the reaction SiF3-OSiH3 + HO2⁻ (aq, Si-O cleavage, anion O-O bond kept, SiO2 cluster model) (associative pathway, 3 additional explicit waters, etchant concentration 1 mol/L) was studied in ωB97M-V/SMD//B3LYP-D4 (remark: this method missed its lab check), where its ΔG‡ at 25 °C (maximum rise in G from the reactants or any prior on- or off-path minimum) equals 61.5 kJ/mol and its lg(k/s⁻¹) per bond from Eyring theory at 25 °C and c(etchant) = 1 mol/L equals 2.0.

A Zn atom (bonded to 4 O; 3.89 Å from the defect) (the higher in coupling of 2 such) at an O vacancy holding one H (charge -1; as H on metal; the missing O was bonded to 1 In and 3 Zn; nearest metals Ga at 1.5 Å, In at 1.8 Å, Zn at 2.5 Å, Zn at 2.6 Å and Zn at 3.3 Å) in amorphous phase of In-Ga-Zn-O with 1:1:4 cation stoichiometry was studied in HSE06 on r²SCAN geometries (remark: such values missed their lab check; a learned potential made the glass; metals trap two of the electrons, and in HSE06 such forms are almost never as stable as charge +1), where its ⁶⁷Zn quadrupolar coupling constant C_Q equals -22.2 MHz.

An O atom (bonded to 2 In and 1 Ga; 3.63 Å from the defect) at an O vacancy (charge +2; the missing O was bonded to 2 In and 1 Zn; nearest metals In at 2.5 Å, Zn at 2.6 Å, In at 2.7 Å, Ga at 3.3 Å and Ga at 3.6 Å) in reduced-density amorphous InGaZnO4 (ρ = 4.75 g cm⁻³) was studied in LAK on r²SCAN geometries (remark: such values missed their lab check; a learned potential made the glass; the structure isn't a minimum in HSE06; includes a lasting rearrangement of the glass), where its ¹⁷O quadrupolar coupling constant C_Q equals -5.43 MHz.

Within harmonic transition-state theory on RPBE//rev-vdW-DF2, the loss of one H atom from adsorbed CH2CH2CHC to the Rh(211) surface, leaving CHCH2CHC* and H* is found to have a log10 of the rate constant of the forward reaction in s⁻¹ at 200 °C of 8.5, a log10 of the rate constant of the forward reaction in s⁻¹ at 300 °C of 9.3, a log10 of the rate constant of the forward reaction in s⁻¹ at 400 °C of 9.9 and a log10 of the reverse rate coefficient in s⁻¹ per surface site at 300 °C, for unit coverages of the reacting species of 7.4.